* IrCoSb$_2$P$_2$ (Pc): r2SCAN formation energy -0.5 eV/atom
* ZnMn$_3$F$_8$ (C222): r2SCAN (remark: not the ground state) largest spin moment on one atom 4.455 μB
* CrAuTe$_2$ (R$\bar{3}$m), (11$\bar{2}$0) face, 3.9 Å slab: r2SCAN+rVV10 net magnetic moment 0.8 μB/atom
* GaZn$_8$Ni$_6$ (R$\bar{3}$), (0001) face, 9.7 Å slab: PBEsol surface energy 1.5 J/m2
* VHf$_2$Ba$_3$O$_9$ (P$\bar{3}$m1), neutral vanadium self-interstitial, supercell size: 30 atoms: r2SCAN (remark: doubtful) density of states within about 0.4 eV of the Fermi level 0.132 states/eV per atom
* ScSbSe (P4/nmm), (110) face, 13.4 Å slab: PBEsol work function 3.9 eV
* ThFr$_2$I$_6$ (P$\bar{3}$m1), (10$\bar{1}$0) face, 21.8 Å slab: PBEsol surface energy 0.1 J/m2
* SbAs2Se6 (C2/c): HSE06 density of states within about 0.4 eV of the Fermi level 0.224 states/eV per atom
* PbO2 (Pnma), S substituting for O (4-fold site), 12.5% S: HSE06 (remark: doubtful: the average over energy may be far from the value at the Fermi level itself, and can even change the other way) density of states within about 0.4 eV of the Fermi level 0.060 states/eV per atom
* ZnNi$_2$Y$_3$ (P4/mmm), V$_{\mathrm{Ni}}^{0}$, supercell size: 24 atoms: PBEsol density of states within about 0.4 eV of the Fermi level 0.752 states/eV per atom
* ZnRh$_3$Ca$_2$ (R$\bar{3}$m), Rh$_{\mathrm{Zn}}^{0}$, 24-atom supercell, elemental reference states: BEEF-vdW (remark: doubtful: it includes the strain energy of another functional's geometry) formation energy 0.1 eV
* SnIn$_2$PdPt$_2$Y$_3$ (Amm2), (010) face, 6.6 Å slab: r2SCAN work function 3.4 eV